DFT results

r2SCAN with spin–orbit coupling gives electron transport in Ag2In2SiS6 (space group Cc) a Seebeck coefficient (1e+18 cm⁻³ doping, 900 K) of -463 uV/K, a Seebeck coefficient (1e+19 cm⁻³ doping, 900 K) of -270 uV/K and a Seebeck coefficient (1e+20 cm⁻³ doping, 900 K) of -109 uV/K.

HSE06 with spin–orbit coupling predicts that holes in CaCuScTe2Se (space group Cmcm) has a Seebeck coefficient (1e+18 cm⁻³ doping, 300 K) of 368 uV/K, a Seebeck coefficient (1e+19 cm⁻³ doping, 300 K) of 191 uV/K, a Seebeck coefficient (1e+20 cm⁻³ doping, 300 K) of 90 uV/K and a Seebeck coefficient (1e+21 cm⁻³ doping, 300 K) of 26 uV/K.

HSE06 with spin–orbit coupling gives holes in KYTe2 (space group R-3m) a (S²σ/τ)_max at room temperature of 3.6 ×10¹⁰ W/(m K² s), a (S²σ/τ)_max at T = 600 K of 9.6 ×10¹⁰ W/(m K² s) and a (S²σ/τ)_max at T = 900 K of 16 ×10¹⁰ W/(m K² s).

r2SCAN meta-GGA predicts that Sr3Ga4O9 (space group P-1) (at 300 K) has a phonon thermal conductivity in the a direction inside one 100 nm grain of 1.5 W m-1 K-1, a grain-interior phonon thermal conductivity parallel to b at 100 nm grain size of 1.8 W m-1 K-1 and a c-axis κph within one 100 nm crystallite of 1.8 W m-1 K-1.